Calculated properties

| formula | space group | method | average distance from Hf to its 4 nearest neighbors [Å] |
|---|---|---|---|
| Ba2HfTiRh2P4 | C222 | r²SCAN | 2.524 |